Computed values

optB88-vdW//rev-vdW-DF2 predicts that the CH2CHCCH/Rh(211) adsorption system (remark: the same calculation in rev-vdW-DF2 missed its lab check on binding energies) has a Gibbs free energy change on adsorption (harmonic) at 200 °C and 10 Pa of -2.22 eV, a Gibbs free energy change on adsorption (harmonic) at 300 °C and 10 Pa of -1.92 eV and a Gibbs free energy change on adsorption (harmonic) at 400 °C and 10 Pa of -1.61 eV. r2SCAN on r2SCAN+rVV10 geometries predicts that a Cl atom (in Cl2Si; bonded to Si; accepting 2 H bonds from N; one of 2 alike) of the adsorbed product of the step N-H* + N-SiCl3* → (N)2SiCl2* + HCl (earlier: SiCl4 binds at N-H and loses Cl as HCl) on NH2/NH-terminated β-Si3N4(0001) with 6.0 NH2 nm⁻² and 6.0 NH nm⁻² (at a coverage of 0.67/nm²) (remark: the product may have lower forms) has a ground-state partial charge on Cl from Bader analysis of -0.77 e, a Bader charge on core-ionised Cl, counting the hole's positive charge of -0.03 e, a Bader electrons gained by the adsorbate upon core-hole creation (overestimates the charge transfer) of 0.24 and a max–min spread in initial-state Cl 2p3/2 chemical shifts among like atoms of 0.21 eV. rev-vdW-DF2 predicts that the reaction MoO(NH)Cl3* → MoOCl3* + NH* on Mo/N-terminated β-Mo2N(001) has a dTS(Mo-N), breaking bond of 3.07 angstrom, a magnitude of the imaginary frequency at the transition state in the rigid-slab approximation of 73 cm^-1, a q_ads(TS), net Bader charge of -1.73 e and a ΔE_ZPE‡ for the forward reaction of -0.04 eV. r2SCAN+rVV10 gives a ferroelectric orthorhombic (Pca2_1) ZrO2 (001) film sandwiched between short-circuited NiO2-terminated LaNiO3(001) electrodes (8 cation planes thick, cubic perovskite LaNiO3 strained to fit the film, abrupt single-domain model, polarization counted from cubic fluorite) (remark: this method missed its lab check; the electrode is strained by up to 5.7%; an electrode reconstructed; carriers spilled into the film in r2SCAN+rVV10, so barriers and fields reflect a pinned band edge, not the interface; includes any change in the interface's bonding) a Φn(P away from electrode) − Φn(P toward electrode) of 0.40 eV, a ferroelectric modulation of the electron barrier height after scaling to a thick film (polarisation away from minus towards the electrode) of 0.43 eV and an effective electrode screening length (λ_eff) of 0.035 angstrom. rev-vdW-DF2 gives splitting of CHCN* into CH* + CN* on the mixed nitrogen/titanium-terminated TiN(100) surface (remark: not checked against measurements) a ΔEr (each adsorbed species calculated separately) of 1.14 eV. PBE0-D3(BJ) predicts that the gas-phase reaction PbBr → Pb + Br (remark: spin-orbit coupling is treated only roughly) has a d(Pb-Br) to the leaving ligand in the reactant of 2.600 angstrom, a total Wiberg-Mayer bond index to the leaving ligand of 1.06, a relaxed force constant of the dissociating bond of 152 N/m, a q_Bader(LG), reactant (LG = leaving group) of -0.54 e and a De to unrelaxed fragments of 336 kJ/mol. harmonic transition-state theory on RPBE//rev-vdW-DF2 gives H loss from Si2H6* to form SiH3SiH2* and H* on the Si-terminated (111) facet of C54-type TiSi2 already bearing 10.3 Cl adatoms per nm² (A = 1.36 nm²) (remark: the layer has a lower arrangement that the search missed; the barrier may be too high, as the path starts above the reactants' lowest state; the surface itself rearranges; counts from the reactant's rearranged layer; the top may be too high, as its layer is in a higher form than the reactant's; may include a further rebuilding of the surface) a log10 of the unblocked reaction probability per gas-surface encounter at 300 °C (no blocking by the layer) of -26.1. r2SCAN gives an In atom (neighbours O at 2.06, 2.09, 2.17, 2.19 and 2.24 Å; nearest metal Ga at 2.71 Å; 4.98 Å from the defect) at an O vacancy (charge +1; the missing O was bonded to 1 Ga and 3 Zn; nearest metals Zn at 1.8 Å, Zn at 1.8 Å, Zn at 2.1 Å, Ga at 2.7 Å and In at 3.5 Å) in amorphous In-Ga-Zn oxide (In:Ga:Zn = 1:2:1) (remark: not checked against measurements; a learned potential made the glass; it may ionize in a larger cell; this method's Ga and In couplings were 30 to 70% too small in two measured radicals; the isotropic part lacks core polarization; this form is never the stable one in HSE06) a ¹¹⁵In hyperfine tensor average (Axx + Ayy + Azz)/3 of 147 MHz, a principal hyperfine parameter Aii of ¹¹⁵In (smallest in magnitude) of 146 MHz, a middle eigenvalue of the In-115 hyperfine matrix (ordered by magnitude) of 146 MHz and a largest-magnitude principal value of the ¹¹⁵In hyperfine tensor of 150 MHz. rev-vdW-DF2 predicts that AlH3(N(CH3)3) surface species on Al-terminated Al3Ta(110) (remark: this method missed its lab check on binding energies) has a Gibbs free energy change on adsorption (harmonic) at 200 °C and 10 Pa of -0.25 eV, a Gibbs free energy change on adsorption (harmonic) at 300 °C and 10 Pa of 0.03 eV and a Gibbs free energy change on adsorption (harmonic) at 400 °C and 10 Pa of 0.30 eV. PBEsol on HSE06 geometries predicts that a Ga vacancy with added 2 H (charge -1; 2.4 Å into the amorphous InGa3Zn2O8 from the interface; nearest its centre are H at 1.2 Å, H at 1.3 Å and O at 1.6 Å) in a stack of amorphous Al2O3 on amorphous InGa3Zn2O8 (remark: atoms' shifts narrowly missed their lab check; one small model of the interface; includes a wider rearrangement of the stack) has a defect-induced initial-state O 1s CLS of a single atom at 1.6 Å from the centre of the defect of 0.06 eV, a defect-induced initial-state O 1s binding-energy shift for one atom 1.9 Å from the defect center (lower-valued of 2 site types at that distance) of -0.59 eV, a defect-induced O 1s core-level binding energy shift (initial-state approximation, single atom at 1.9 Å from the defect centre, higher-valued of 2 groups there) of 0.00 eV, a defect-induced initial-state Zn 2p CLS of a single atom at 2.3 Å from the centre of the defect of -0.54 eV, a defect-induced initial-state Ga 2p CLS of a single atom at 2.6 Å from the centre of the defect of -0.27 eV and a defect-induced initial-state O 1s CLS of a single atom at 2.6 Å from the centre of the defect of -0.37 eV. HSE06 (partly with r2SCAN force constants) + T-matrix and Boltzmann transport predicts that a P(O) center in ZnInGaO4 (#160) (ordered structure, O site coordinated by 3 Ga and 1 Zn, -1 charge state, electron-phonon scattering neglected, directionally averaged) (remark: the same calculation in r2SCAN missed its lab check on dopants that give free carriers; the defect's scattering is probably a little low; the real, disordered material conducts heat much less well) has a n_defect for a 10% reduction in κL at 300 K of 1.2e+19 per cm³ and a n_defect for a 50% reduction in κL at 300 K of 2.8e+20 per cm³. r2SCAN + a Boltzmann size-effect model gives CaCu2Si2 (I4/mmm) ((100) top surface, current along [010], single crystal with fully diffuse surfaces) (remark: not checked against measurements; its bulk resistivity comes from a calculation that missed its lab check) a 295 K resistivity of a 5 nm-thick film of 22.9 μΩ-cm, a 295 K resistivity of a 10 nm-thick film of 16.5 μΩ-cm and a 295 K resistivity of a 20 nm-thick film of 12.9 μΩ-cm. HSE06 at r2SCAN's lattice predicts that the C(i)-As(C) complex in cubic diamond (C) (Cs geometry, charge q = 0) (remark: the defect's name may not fit its relaxed structure; the defect has a further local mode, which wasn't calculated) has a length of the defect's shortest C-C bond of 1.329 angstrom. transition-state theory on rev-vdW-DF2//r2SCAN+rVV10 (no better than guessing on published processes) gives the initial uptake of (cyclopentadienyl)tris(dimethylamido)hafnium after the inhibitor benzotriazole (100 Pa; a full layer wherever it stays) on clean Cu(111) vs. amorphous SiO2 with 4.1 OH/nm² (precursor pressure of 10 Pa) (remark: this method missed its lab check on sticking probabilities; first steps on ideal surfaces, not a film's selectivity; one patch of a glass that a learned potential made; the slab has a lower form; this approach missed its lab check on selectivity; uptake on Cu(111) is rough; uptake on SiO2 is rough) a log10 of the ratio of the uptake rate on Cu(111) to that on SiO2 at 150 °C of -43.3, a log10 of the ratio of the uptake rate on Cu(111) to that on SiO2 at 250 °C of -35.4 and a log10 of the ratio of the uptake rate on Cu(111) to that on SiO2 at 350 °C of -30.1. r2SCAN+rVV10 gives monoclinic P21/c HfO2 with 6.25% cation-site Lu doping and 1.56% of O sites vacant for charge compensation (epitaxially strained to the (001) plane of the polar phase at 0% biaxial strain, in its own lowest-energy orientation, single Hf30Lu2O63 SQS) a mass density ρ of 10.169 g/cm^3 and an effective frequency of the polar lattice vibrations of 345 cm^-1. optB88-vdW//rev-vdW-DF2 predicts that CH3C(CH3)(O)NC(CH3)N(a) → CH3C(CH3)O(a) + CH3C(N)N(a) on the copper (111) surface (remark: not checked against measurements) has a ΔEr (each adsorbed species calculated separately) of 1.00 eV.